First-principles data

Compound	Case	Theory	Remark	Decadic logarithm of the forward rate coefficient in s⁻¹ at 200 °C	Decadic logarithm of the forward rate coefficient in s⁻¹ at 300 °C	Decadic logarithm of the forward rate coefficient in s⁻¹ at 400 °C	log10(k_rev/s⁻¹) at 300 °C, per site at unit coverages
reaction PF* → F* + P* on Mo/N-terminated β-Mo2N(001)	-	harmonic transition-state theory on RPBE//rev-vdW-DF2	the saddle is mainly another motion than the bond's breaking	7.8	8.6	9.2	-1.3
CH₃CH₂OH* → CH₃CH₂O* + H* on EtCp-precovered Ru(0001) (1.9 EtCp/nm²)	supercell area of 1.59 nm²	harmonic transition-state theory on r2SCAN+rVV10//rev-vdW-DF2	the same calculation in rev-vdW-DF2 missed its lab check on clean surfaces' barriers	7.8	8.8	9.4	1.0